Simulation summary

PBEsol predicts that rutile TiO2 with 1 Er for Ti and 1 F for O in 8 formula units (lowest arrangement found, stress-free, space group Cm, the ideal rutile cell's axes a ≤ b) (remark: the same calculation in r2SCAN+rVV10 missed its lab check; functionals disagree on how polar it is; undoped rutile TiO2 comes out much too soft) has a soft-mode share of the ionic permittivity along a of 0.66, a soft-mode share of the ionic permittivity along b of 0.66 and a soft-mode share of the ionic permittivity along c of 0.23.